OH-terminated GaN(0001) with H$_{2}$O replacing OH on one in four of the top Ga atoms, O atom (in ClMoO2; bonded to Mo; accepting an H bond from O; one of 2 alike) of the adsorbed product of the step O-H* + MoO2Cl2 → O-MoO2Cl* + HCl, adsorbed at a surface density of 0.95 × 10¹⁴ per cm² / r2SCAN ΔSCF on r2SCAN+rVV10 geometries (remark: not checked against measurements; the slab has an unscreened polarization field; the surface is metastable, as it has a lower form; the product may have lower forms) / core-level O 1s binding-energy shift (relative to O bonded to Mo in gaseous MoO2Cl2) -3.42 eV / initial-state part of the O 1s shift (relative to O bonded to Mo in gaseous MoO2Cl2) -2.02 eV / final-state (screening) part of the O 1s shift (relative to O bonded to Mo in gaseous MoO2Cl2) -1.40 eV
amorphous In-Ga-Zn-O (In:Ga:Zn = 10:1:1), hydroxyl's O at an O vacancy holding two H (charge +2) / r2SCAN ΔSCF (remark: a learned potential made the glass; without the cell's charged background, about 0.2 eV higher per unit of positive charge) / core-level O 1s binding-energy shift (relative to its element's mean in the defect-free film, mean over 4 sites) 1.46 eV / core-level O 1s binding-energy shift (relative to its element's mean in the defect-free film, lowest of 4 sites) 1.18 eV / core-level O 1s binding-energy shift (relative to its element's mean in the defect-free film, highest of 4 sites) 1.70 eV
InGaZnO$_{4}$ (amorphous, 6.9 surface OH per nm²), O atom (bonded to C) of intact adsorbed CO, adsorbed at a surface density of 0.86 × 10¹⁴ per cm² / r2SCAN ΔSCF on r2SCAN+rVV10 geometries (remark: not checked against measurements; one small patch, and a learned potential made the glass; the surface is metastable, as it has a lower form; at best metastable, as a reacted form is lower; a bond of the surface opens) / core-level O 1s binding-energy shift (relative to O bonded to C in gaseous CO) -6.36 eV / initial-state part of the O 1s shift (relative to O bonded to C in gaseous CO) -2.98 eV / final-state (screening) part of the O 1s shift (relative to O bonded to C in gaseous CO) -3.38 eV
sapphire (Al$_{2}$O$_{3}$), carbon on the aluminum site adjacent to a hydrogen interstitial (C$_\text{Al}$–H$_\text{i}$), charge 0, atom: O with 1 C at 1.45 Å and 3 Al at 1.92 to 2.23 Å, 1.4 Å from the defect / PBEsol ΔSCF on r2SCAN geometries (remark: such values missed their lab check) / core-level O 1s binding-energy shift (relative to the perfect crystal) 1.30 eV
bare Rh(111), O atom (in C4MoO4; bonded to C; O-C 1.14 Å; one of 2 alike) of reacted Mo(CO)6 (split into C4MoO4 (on Rh) and 2 × CO (on Rh)), coverage 1.01 per nm² / PBEsol ΔSCF on r2SCAN+rVV10 geometries (remark: not checked against measurements; other products may be lower; a charge-transfer final state, so the main line may lie higher) / core-level O 1s binding-energy shift (relative to O bonded to C in gaseous hexacarbonylmolybdenum, after adding the adsorbate-free surface's work function) -2.88 eV
amorphous In-Ga-Zn-O (In:Ga:Zn = 5:1:6), O atom (neighbours Ga at 1.86 Å (which has 4 O), Zn at 1.99 Å (4 O), Zn at 2.00 Å (5 O), In at 2.42 Å (6 O); 2.08 Å from the defect) at an O vacancy (charge +2; the missing O was bonded to 2 In and 2 Zn; nearest metals Zn at 2.3 Å, In at 2.4 Å, Zn at 2.5 Å, In at 2.6 Å and Zn at 3.0 Å) / r2SCAN ΔSCF (remark: not checked against measurements; a learned potential made the glass; without the cell's charged background, about 0.2 eV higher per unit of positive charge) / core-level O 1s binding-energy shift (relative to its element's mean in the defect-free film) 0.55 eV
monoclinic HfO$_{2}$, tellurium on the oxygen site (Te$_\text{O}$), charge 0, on the O site with 3 Hf at 2.04 to 2.14 Å, atom: O with 4 Hf at 2.03 to 2.27 Å, 4.4 Å from the defect / PBEsol ΔSCF on r2SCAN geometries (remark: such values missed their lab check) / core-level O 1s binding-energy shift (relative to the same site in the perfect crystal) 0.39 eV / core-level O 1s binding-energy shift (relative to the mean over O's sites in the perfect crystal) 0.63 eV
amorphous Al2O3 between TiN(001) electrodes with 5.2 more O per nm², O atom (bonded to 2 Al at 1.82 to 2.02 Å and 1 Ti at 1.86 Å; bonded to the added Al; 2.0 Å into the amorphous Al2O3 from the electrode's outer plane) at Al on Ti's site (2.0 Å into the amorphous Al2O3 from the electrode's outer plane) in a stack / LAK ΔSCF on r2SCAN geometries (remark: atoms' shifts narrowly missed their lab check; one small model of the interface; the stack has a lower, rebuilt form; includes a wider rearrangement of the stack; atoms move off their sites) / core-level O 1s binding-energy shift (relative to the same atom without the defect) 1.02 eV
amorphous In-Ga-Zn-O (In:Ga:Zn = 3:1:1), O atom (neighbours Ga at 1.86 Å (which has 5 O), Ga at 1.90 Å (4 O), In at 2.05 Å (5 O); 2.48 Å from the defect) at an O vacancy holding one H (charge +1; as H on metal; the missing O was bonded to 3 In and 1 Ga; nearest metals Ga at 1.7 Å, In at 2.3 Å, In at 2.6 Å, In at 2.7 Å and In at 3.3 Å) / LAK ΔSCF on r2SCAN geometries (remark: not checked against measurements; a learned potential made the glass; without the cell's charged background, about 0.2 eV higher per unit of positive charge) / core-level O 1s binding-energy shift (relative to its element's mean in the defect-free film) -0.04 eV
amorphous SiO2 with 2.1 OSiMe3 and 2.1 OH per nm², O atom (in O4Ru; bonded to Ru, and to C of the surface) of reacted RuO4 (turned into CH3O4Ru (with CH3 from the slab, on Si)), adsorbed at a surface density of 0.69 × 10¹⁴ per cm² / HSE06 ΔSCF on r2SCAN+rVV10 geometries (remark: not checked against measurements; one small patch, and a learned potential made the glass; the surface is metastable, as it has a lower form; other products may be lower) / core-level O 1s binding-energy shift (relative to O bonded to Ru in gaseous RuO4) -2.40 eV
m-HfO$_{2}$(001)/a-SiO$_{2}$ heterostructure, O atom (bonded to 2 Hf at 1.92 to 1.93 Å with an angle of 139°; 2.3 Å from the defect's centre; 0.3 Å into the monoclinic HfO2 from the interface) at interstitial H (charge -1; 1.2 Å into the monoclinic HfO2 from the interface) in a stack / r2SCAN ΔSCF on HSE06 geometries (remark: atoms' shifts narrowly missed their lab check; one small model of the interface) / core-level O 1s binding-energy shift (relative to the mean line inside the monoclinic HfO2 without the defect) -1.11 eV
amorphous In-Zn oxide (In:Zn = 1:5), O atom (neighbours Zn at 1.95 Å (which has 4 O), Zn at 2.01 Å (4 O), Zn at 2.01 Å (4 O), In at 2.19 Å (5 O)), defect-free, quenched sample 2 / LAK ΔSCF on r2SCAN geometries (remark: not checked against measurements; a learned potential made the glass) / core-level O 1s binding-energy shift (relative to its element's mean in the defect-free film) 0.07 eV